Formula	Symmetry	Method	Result
Y3CoO	P4/mbm	PET-OMat-S (machine-learned potential)	polycrystalline shear modulus in the Voigt-Reuss-Hill approximation 42.07 GPa; VRH Young's modulus 105.9 GPa; C11 135.1 GPa; C12 32.34 GPa; C13 50.94 GPa; C33 119.2 GPa
CsNa2TaSe3S	Cm	HSE	calculated electronic band gap 2.97 eV
LaYAl2O6	P-3m1	MACE-MPA-0 (machine-learned potential)	C44 114.7 GPa; Hill-averaged Poisson ratio 0.389
VSiC2	R3m	r2SCAN-L	formation enthalpy -0.01 eV/atom